Simulation summary

We ran DFT-r2SCAN on rhombohedral YScO3 (R3c, #161) (remark: doubtful) and found that its electron effective mass is 1.28 electron masses.
We ran r2SCAN+D3(BJ) on AlN (-1.6% axial strain in the [11-20] direction) and found that its electron effective mass is 0.31 electron masses.
We ran DFT-PBEsol on trigonal Ti2ZrSr3O9 (P-3m1, #164) and found that its electron effective mass is 0.57 electron masses.
When monoclinic Sn2HfN4 (Pm, #6) is calculated with DFT-r2SCAN, the electron effective mass is 0.23 electron masses.
We ran DFT-PBEsol on hexagonal ZnS (P6_3mc, #186) (-0.75% axial strain in the [0001] direction) and found that its electron effective mass is 0.17 electron masses. When unstrained ZnS (phase not stated) is measured, the electron mass is 0.27 m_e.
When tetragonal TaScO4 (I4_1md, #109) is calculated with LAK, the electron effective mass is 0.97 electron masses.
We ran DFT-PBEsol on Ba2CdHgSe4 (Pmn21) and found that its electron effective mass is 0.19 electron masses.
When orthorhombic Zr2PbBaO6 (Amm2, #38) (+4.5% biaxial (001) strain at constant perpendicular cell length) is calculated with AM05, the electron effective mass is 0.86 electron masses.
When trigonal MoWSe4 (P-3m1, #164) (at 6 GPa) is calculated with DFT (LDA), the electron effective mass is 0.44 electron masses.
When monoclinic Mg5Ge3O8 (Cm, #8) (at 1 GPa) is calculated with rev-vdW-DF2, the electron effective mass is 0.54 electron masses.
We ran DFT-PBEsol on rhombohedral Fe3AlO6 (R3, #146) (remark: doubtful) and found that its electron effective mass is 3.70 electron masses.
When orthorhombic PbO (Pmn2_1, #31) is calculated with rev-vdW-DF2 (remark: doubtful), the electron effective mass is 0.28 electron masses.